Computed values

lutetium orthoniobate (C2/m) / DFT-r2SCAN / mean bond length between the Lu site and its 6 nearest neighbours 2.214 angstrom